Calculated properties

[LAK on r²SCAN geometries] amorphous InGaZnO₄ with a low mass density of 4.75 g cm⁻³, Ga atom (bonded to 4 O; 3.76 Å from the defect) at an O vacancy holding two H (charge +2; as one H on metal and a hydroxyl; the missing O was bonded to 1 In and 3 Zn; nearest metals Zn at 1.9 Å, In at 1.9 Å, Zn at 2.0 Å, Zn at 3.1 Å and Zn at 3.2 Å) (remark: such values missed their lab check; a learned potential made the glass): ⁷¹Ga C_Q = -7.6 MHz